Simulation summary

formula  symmetry  case  theory  remark  ¹⁴N isotropic hyperfine coupling constant [MHz]  ¹⁴N anisotropic hyperfine constant b (A∥ = a + 2b) [MHz]
wurtzite AlN  P63mc  Pt on Al's site, charge -1, spin 1, about Cs symmetry, nucleus: N with 4 Al at 1.90 to 1.91 Å, 3.05 Å from the atom with the most spin  r²SCAN on HSE06 geometries  in a test radical the isotropic part was over 25% off the all-electron value  7.31  1.06